Calculated properties

ZnBeO₂ in I4̄2d, #122, biaxial ε_∥ = +0.5%, (100) plane; PBEsol; E(ε) − E(0) 0.181 meV/atom; mean in-plane normal stress in the tension-positive convention 1.093 GPa
Sr2IrZn in Amm2; PBEsol; bulk modulus B_0 40 GPa
La₄NAsSb₂ in P2/m, #10; PBEsol (remark: without LO-TO splitting); highest optical phonon frequency at Γ 223 1/cm
PtHf₂S₆ in P3̄m1, #164, -1% [112̄0] uniaxial strain; r²SCAN+D3(BJ); V/N 21.0 A^3/atom
PdO₂F in C222₁, #20; HSE06; V/N 11.9 A^3/atom
SnLu₂CaO₆ in R3, #146; MGGAC; average electron effective mass 0.42 m_0
ordered Sn₀.₁₂₅Si₀.₈₇₅C in P4̄m2, #115; PET-OMAD-S+D3(BJ) (machine-learned potential); V/N 10.8 A^3/atom
GaAuNi₂ in Fm3̄m, #225; GAM; density of states within about 0.2 eV of the Fermi energy 0.606 states/eV per atom; Fermi velocity averaged over the Fermi surface 5.141 10⁵ m/s